{"formula": "tantalum pentachloride (TaCl₅)", "sg": "C2/m, monoclinic", "xc": "r2SCAN+rVV10", "energy above hull [meV/atom]": 0.0, "cohesive energy [eV/atom]": 4.14, "density [g/cm³]": 3.80, "formation energy with spin-orbit coupling [eV/atom]": -1.652, "measured": "density 3.68 g/cm³ (given as specific gravity), formation enthalpy -205.05 kcal/mol (298 K, chlorination calorimetry)"}
{"formula": "Ca₃AgSn₁₂", "sg": "P4/mmm, tetragonal", "case": "Mössbauer hyperfine parameters of 119Sn", "xc": "r2SCAN", "mean isomer shift against CaSnO3 or SnO2 [mm/s]": 2.67}